## BaTeO3 (space group P-1)
r²SCAN, averaged at 300 K results
mean hole mass: 1.77 mₑ

## GaAlO<sub>3</sub> (space group R32)
a calculation of effective masses (r²SCAN on HSE06's structure, without spin-orbit coupling) results
mean hole mass: 2.69 mₑ
density-of-states mass of the electrons: 0.34 mₑ
electron mass in the lightest direction: 0.34 mₑ
electron mass in the heaviest direction: 0.37 mₑ
electrons' distance to the next band at their edge: 3.65 eV
density-of-states mass of the holes: 7.98 mₑ

## AcAlO<sub>3</sub> (space group Pm-3m)
a calculation of effective masses (r²SCAN on HSE06's structure, without spin-orbit coupling) results
mean hole mass: 1.46 mₑ
density-of-states mass of the electrons: 0.71 mₑ
electron mass in the lightest direction: 0.45 mₑ
electron mass in the heaviest direction: 0.45 mₑ
electrons' distance to the next band at their edge: 0.00 eV
density-of-states mass of the holes: 6.66 mₑ

## Mg6SbAsN2 (space group P4/mmm)
a calculation of effective masses (r²SCAN on HSE06's structure, without spin-orbit coupling) results
mean hole mass: 0.42 mₑ
density-of-states mass of the electrons: 0.42 mₑ
electron mass in the lightest direction: 0.27 mₑ
electron mass in the heaviest direction: 0.28 mₑ
electrons' distance to the next band at their edge: 1.24 eV
density-of-states mass of the holes: 1.13 mₑ